First-principles data

crystal & symmetry & case & functional & ionization potential (IP) [eV] \\
\hline
Ag$_3$TaTe$_4$ & No. 215 & (100) face, top layer half a plane of Ag, then 2 Te, from the bulk band edges & HSE06 hybrid DFT & 4.7 \\
P2O5 & Fdd2 & (010) surface, ending in half a plane of O over O and P, from the bulk band edges & HSE06 hybrid DFT & 11.3 \\
KMnO4 & Pnma & (100) surface, ending in O over Mn, 2 O and KO, from the bulk band edges & r2SCAN meta-GGA & 8.7 \\
Mn$_2$FeWO$_6$ & No. 1 & (001) face, top layer Mn, then 3 O, from the bulk band edges & r²SCAN+U & 5.9 \\
K$_2$PaF$_7$ (potassium heptafluoroprotactinate(V)) & No. 15 & (001) face, top layer half a plane of F, then half a plane of F and F, from the bulk band edges & HSE06 hybrid DFT & 10.7 \\
MnW$_2$Se$_2$S$_4$ & No. 7 & (100) face, top layer S, then W, S and Se, from the bulk band edges & r²SCAN+rVV10 & 4.8 \\
beta-cadmium diphosphide & No. 96 & (001) face, top layer Cd, then P, from the bulk band edges & HSE06 hybrid DFT & 5.0 \\
hexagonal BaAl2O4 & P63 & (10-11) surface, ending in 3 O over Al, from the bulk band edges & r2SCAN meta-GGA & 6.1 \\
MgSO4 & Pnma & (021) surface, ending in 0.5 O (out of MgSO2) over half a plane of O, half a plane of O, MgSO1.5 (out of MgSO2) and O, from the bulk band edges & r2SCAN meta-GGA & 8.3 \\
LaBO$_3$ (lanthanum borate) & No. 62 & (100) face, top layer BO$_3$, then 2 La, from the bulk band edges & HSE06 hybrid DFT & 7.0 \\
La3BeVS7 & P63 & (11-20) surface, ending in La over LaS2, from the bulk band edges & r2SCAN meta-GGA & 3.9 \\
half-Heusler LiCdAs & F-43m & (100) surface, ending in half a plane of LiCd over As, from the bulk band edges & HSE06 hybrid DFT & 3.7 \\
Ba$_3$ZnNb$_2$O$_9$ (barium zinc niobate) & No. 164 & (0001) face, top layer half a plane of Zn, then BaO$_3$, from the bulk band edges & HSE06 hybrid DFT & 5.3 \\
MgAs$_2$ & No. 98 & (110) face, top layer half a plane of Mg, then 2 As, from the bulk band edges & HSE06 hybrid DFT & 4.8 \\
Bi$_2$Se$_3$ (bismuth selenide) & No. 11 & (101) face, top layer Bi$_2$Se$_3$, then Bi$_2$Se$_3$, from the bulk band edges & r²SCAN+rVV10 & 5.5 \\
BaLa$_2$CoS$_5$ & No. 140 & (101) face, top layer half a plane of S, then La, from the bulk band edges & r2SCAN meta-GGA & 5.4 \\
calcite-type gallium borate & - & (10$\bar{1}$1) face, top layer half a plane of Ga, then O, from the bulk band edges & r2SCAN meta-GGA & 8.8 \\
C$_{12}$H$_{12}$Br$_2$N$_2$Zn & No. 2 & (01$\bar{2}$) face, top layer Br, then H, from the bulk band edges & r²SCAN+rVV10 & 6.7 \\
Ag2Al2SeS3 & C2 & (110) surface, ending in Se over Al, from the bulk band edges & r2SCAN meta-GGA & 6.3 \\
stannite Cu$_2$CdSiTe$_4$ & - & (110) face, top layer CdSiTe$_2$, then Te, from the bulk band edges & r²SCAN+rVV10 & 5.0 \\
MgCdSi$_2$P$_4$ & No. 82 & (001) face, top layer half a plane of P, then CdSi, from the bulk band edges & HSE06 hybrid DFT & 6.2 \\
Hf7ZrO16 & I-4m2 & (101) surface, ending in 2 O over 2 O and 4 Hf, from the bulk band edges & r2SCAN meta-GGA & 7.6 \\
anti-Ruddlesden–Popper Ba4As2O & I4/mmm & (101) surface, ending in Ba over As, from the bulk band edges & HSE06 hybrid DFT & 2.4 \\
C16H36Ag2N4O5 & C2 & (001) surface, ending in H over H, CH, CH (out of CH2) and H, from the bulk band edges & r²SCAN+rVV10 & 4.5 \\
BaCa(O2)2 & P-1 & (110) surface, ending in O over O and BaCa, from the bulk band edges & r2SCAN meta-GGA & 3.8 \\
ilmenite-type CuVO3 & R-3 & (10-11) surface, ending in O over Cu, from the bulk band edges & HSE06 hybrid DFT & 6.1 \\
MgHgZn2S4 & I-42m & (110) surface, ending in MgHgS2 over Zn2S2, from the bulk band edges & r2SCAN meta-GGA & 6.2 \\
GeB$_3$ & No. 74 & (010) face, top layer half a plane of Ge, then Ge, from the bulk band edges & r2SCAN meta-GGA & 5.5 \\
CuCoF$_4$ & No. 65 & (110) face, top layer half a plane of Cu, then F, from the bulk band edges & r²SCAN+U & 6.5 \\
CuMg(SeO$_4$)$_2$ & No. 14 & (011) face, top layer O, then O, from the bulk band edges & HSE06 hybrid DFT & 9.7 \\
CaLaCuSe2S & Cmcm & (001) surface, ending in half a plane of CaCuS over Se, from the bulk band edges & r2SCAN meta-GGA & 5.4 \\
BaCu$_2$O$_2$ & No. 141 & (101) face, top layer half a plane of Cu, then BaO, from the bulk band edges & HSE06 hybrid DFT & 3.3 \\